Computed values

crystal & symmetry & theory & remark & result \\
\hline
Ca2MnGeO6 & P21/c & r²SCAN+U & - & maximum phonon frequency 780 cm^-1; ⟨ω_ph⟩ 366 cm^-1; θ_D (from mean phonon frequency) 702 K; widest gap in the phonon density of states 69 cm^-1; E_ZPE 68.1 meV/atom; specific heat capacity at constant volume c_V (T = 298 K) 0.626 J g⁻¹ K⁻¹ \\
rhombohedral RhAuF6 & R-3, no. 148 & DFT-r2SCAN & - & maximum phonon frequency 556 cm^-1; highest Γ-point LO phonon wavenumber 556 cm^-1; ⟨ω_ph⟩ 275 cm^-1; θ_D (from mean phonon frequency) 527 K; widest gap in the phonon density of states 55 cm^-1; E_ZPE 51.1 meV/atom \\
rhombohedral ZnCu3F7 & R3m, no. 160 & DFT-r2SCAN & has imaginary modes; may be too low, without LO-TO splitting & maximum phonon frequency 571 cm^-1 \\
tetragonal Bi2LuO4Br & P4/mmm, no. 123 & DFT-r2SCAN & - & maximum phonon frequency 594 cm^-1; ⟨ω_ph⟩ 252 cm^-1; θ_D (from mean phonon frequency) 484 K; widest gap in the phonon density of states 0 cm^-1; E_ZPE 46.9 meV/atom; specific heat capacity at constant volume c_V (T = 298 K) 0.232 J g⁻¹ K⁻¹ \\